First-principles data

gas-phase reaction Ta(nPr)F4 → TaHF4 + propene
functional: transition-state theory on r2SCAN-D4//PBE0-D3(BJ)
remark: not checked against measurements; the saddle lies below the separated products
log10(k∞/s⁻¹) at 200 °C: -1.1
log10(k∞/s⁻¹) at 300 °C: 1.3
log10(k∞/s⁻¹) at 400 °C: 3.1

the gas-phase reaction Sc(OEt)3 → ScH(OEt)2 + MeCHO
functional: transition-state theory on ωB97M(2)//PBE0-D3(BJ)
remark: not checked against measurements; the saddle lies below the separated products
log10(k∞/s⁻¹) at 200 °C: -8.9
log10(k∞/s⁻¹) at 300 °C: -4.2
log10(k∞/s⁻¹) at 400 °C: -0.8

gas-phase reaction Zr(OiPr)4 → Zr(OH)(OiPr)3 + propene
functional: transition-state theory on ωB97M(2)//PBE0-D3(BJ)
remark: not checked against measurements
log10(k∞/s⁻¹) at 200 °C: -16.4
log10(k∞/s⁻¹) at 300 °C: -11.2
log10(k∞/s⁻¹) at 400 °C: -7.4

gas-phase reaction InCl2(NiPr2) → InHCl2 + iPrN=CMe2
functional: transition-state theory on r2SCAN-D4//PBE0-D3(BJ)
remark: not checked against measurements
log10(k∞/s⁻¹) at 200 °C: -1.2
log10(k∞/s⁻¹) at 300 °C: 1.3
log10(k∞/s⁻¹) at 400 °C: 3.1

gas-phase reaction AlH2(OMe) → AlH + MeOH
functional: transition-state theory on ωB97M(2)//PBE0-D3(BJ)
remark: not checked against measurements
log10(k∞/s⁻¹) at 200 °C: -19.7
log10(k∞/s⁻¹) at 300 °C: -13.9
log10(k∞/s⁻¹) at 400 °C: -9.8

gas-phase reaction BCl2(OiPr) → BHCl2 + Me2CO
functional: transition-state theory on CCSD(T)//PBE0-D3(BJ)
remark: not checked against measurements
log10(k∞/s⁻¹) at 200 °C: -10.8
log10(k∞/s⁻¹) at 300 °C: -6.6
log10(k∞/s⁻¹) at 400 °C: -3.6

gas-phase reaction GeH3(NMe2) → GeH4 + MeN=CH2
functional: transition-state theory on CCSD(T)//PBE0-D3(BJ)
remark: not checked against measurements
log10(k∞/s⁻¹) at 200 °C: -23.5
log10(k∞/s⁻¹) at 300 °C: -17.1
log10(k∞/s⁻¹) at 400 °C: -12.6

gas-phase reaction GeMe3(NHiPr) → GeMe3(NH2) + propene
functional: transition-state theory on CCSD(T)//PBE0-D3(BJ)
remark: not checked against measurements
log10(k∞/s⁻¹) at 200 °C: -16.9
log10(k∞/s⁻¹) at 300 °C: -11.7
log10(k∞/s⁻¹) at 400 °C: -8.0